* BaRhPd$_2$Ga$_4$ (R$\bar{3}$m): DFT (r2SCAN) Ba 5p orbital occupancy per atom 5.9, centre of gravity of the occupied Ba 5p states with respect to the Fermi energy -13.65 eV, Rh 4d orbital occupancy per atom 8.4, centre of gravity of the occupied Rh 4d states with respect to the Fermi energy -2.76 eV, Pd 4d orbital occupancy per atom 9.3, centre of gravity of the occupied Pd 4d states with respect to the Fermi energy -3.58 eV
* B$_2$SO$_6$ (Ibam): DFT (r2SCAN) B 2p orbital occupancy per atom 1.1, VBM-referenced center of mass of the occupied B 2p partial DOS -6.40 eV, S 3p orbital occupancy per atom 1.3, VBM-referenced center of mass of the occupied S 3p partial DOS -7.41 eV, O 2p orbital occupancy per atom 4.8, VBM-referenced center of mass of the occupied O 2p partial DOS -3.48 eV
* C$_{20}$H$_{18}$OS (P2$_1$): r2SCAN+rVV10 C 2p orbital occupancy per atom 2.8, VBM-referenced center of mass of the occupied C 2p partial DOS -4.49 eV, H 1s orbital occupancy per atom 0.7, VBM-referenced center of mass of the occupied H 1s partial DOS -5.35 eV, O 2p orbital occupancy per atom 4.6, VBM-referenced center of mass of the occupied O 2p partial DOS -3.26 eV
* MgAg$_5$Al$_2$ (I4/mmm): DFT (r2SCAN) Ag 4d orbital occupancy per atom 9.8, centre of gravity of the occupied Ag 4d states with respect to the Fermi energy -5.53 eV, Al 3p orbital occupancy per atom 2.8, centre of gravity of the occupied Al 3p states with respect to the Fermi energy -3.56 eV